First-principles data

We ran r²SCAN on CsSr$_{2}$AtO$_{6}$ (R3, rhombohedral) and found that its ΔH$_{f}$ is -1.70 eV/atom.

When dicesium tetrabromocuprate (Cs$_{2}$CuBr$_{4}$) (Pnma, orthorhombic) is calculated with r²SCAN+U+rVV10, the ΔH$_{f}$ is -1.39 eV/atom.

We ran r²SCAN on RbAgYF5 (C2/c) and found that its ΔH$_{f}$ is -3.20 eV/atom.

When MgFeB$_{14}$ (Imma, orthorhombic) is calculated with r²SCAN, the ΔH$_{f}$ is -0.08 eV/atom.